Density, by material and method

Na4BeAlSi4O12Cl (I-4): calculated: r²SCAN 2.36 g/cm³ | experiment: 2.4 g/cm³ (tugtupite, mean specific gravity of gem material)
ErSi (Cmcm): calculated: r²SCAN 7.79 g/cm³; optB86b-vdW 7.84 g/cm³; PBE 7.73 g/cm³ | experiment: 7.852 g/cm³ (TlI type, X-ray)
Ni3Sb4O6F6 (I-43m): calculated: r2SCAN+U 5.45 g/cm³; r²SCAN 5.48 g/cm³; PBE 5.3 g/cm³ | experiment: 5.501 g/cm³ (cubic, X-ray density)
CdZn(SeCN)4 (I-4): calculated: r²SCAN 3.21 g/cm³ | experiment: 3.338 g/cm³ (tetragonal, single crystal, X-ray density)
α-MgCl2: calculated: HSE06+D3 2.304 g/cm³; r2SCAN+rVV10 2.38 g/cm³; rVV10 2.351 g/cm³; vdW-DF-cx 2.31 g/cm³; r²SCAN 2.26 g/cm³ | experiment: 2.32 g/cm³ (rhombohedral)
PbSO3 (P21/m): calculated: PBEsol 6.6 g/cm³; r2SCAN+rVV10 6.61 g/cm³; r²SCAN 6.47 g/cm³; HSE06 6.36 g/cm³; PBE 6.16 g/cm³ | experiment: 6.44 g/cm³ (scotlandite, monoclinic, calculated from X-ray cell)
Tl3AsSe3 (R3m): calculated: PBE 6.976 g/cm³; HSEsol 7.68 g/cm³; r²SCAN 7.284 g/cm³; HSE06 7.107 g/cm³; PBEsol 7.881 g/cm³ | experiment: 7.83 g/cm³; 7.7 g/cm³
Y2MgS4 (Pnma): calculated: r²SCAN 3.17 g/cm³ | experiment: 3.62 g/cm³ (α, Yb3S4 type, low-temperature modification, direct density measurement); 3.64 g/cm³ (α, Yb3S4 type, low-temperature modification, X-ray)
GdSF (P4/nmm): calculated: r²SCAN 6.86 g/cm³; PBE 6.75 g/cm³; PBEsol 7.07 g/cm³; r2SCAN+rVV10 6.94 g/cm³ | experiment: 6.85 g/cm³ (tetragonal PbFCl type, X-ray density)
CoTiO3 (R-3): calculated: r2SCAN+rVV10 5.09 g/cm³; HSE06 5.01 g/cm³; r²SCAN 5.04 g/cm³; PBEsol 5.182 g/cm³; r2SCAN+U+rVV10 5.01 g/cm³ | experiment: 4.987 g/cm³
Pb4SCl6 (Imm2): calculated: r2SCAN+rVV10 6.11 g/cm³ | experiment: 6.08 g/cm³ (orthorhombic, directly measured); 6.1 g/cm³ (orthorhombic, calculated from X-ray cell)
stannite Cu2ZnGeSe4 (I-42m): calculated: HSE06 5.45 g/cm³; PBEsol 5.62 g/cm³; PBE 5.325 g/cm³; r²SCAN 5.54 g/cm³; HSEsol 5.66 g/cm³ | experiment: 5.54 g/cm³ (tetragonal stannite, calculated from X-ray cell); 5.52 g/cm³ (stannite, X-ray); 5.48 g/cm³ (stannite, pycnometry); 5.5 g/cm³ (tetragonal stannite, observed)
HfBe5 (P6/mmm): calculated: PBE 6.09 g/cm³; PBEsol 6.181 g/cm³; r²SCAN 6.11 g/cm³ | experiment: 6.006 g/cm³ (X-ray density)
Sc2S3-type Yb2Se3: calculated: r2SCAN+rVV10 7.05 g/cm³ | experiment: 7.33 g/cm³ (orthorhombic)
P2Te4O13 (P21/c): calculated: r2SCAN+rVV10 4.99 g/cm³; r2SCAN+D4 4.96 g/cm³ | experiment: 4.9 g/cm³ (measured density)
GdSBr (P21/c): calculated: r2SCAN+rVV10 5.68 g/cm³; r²SCAN 5.56 g/cm³; r2SCAN+D3 5.68 g/cm³ | experiment: 5.62 g/cm³ (monoclinic, X-ray density)